Calculated properties

r²SCAN run on NaLa₂Zr₂Ta₃S₁₀ in Cm, no. 8 finished: bulk modulus B = 94 GPa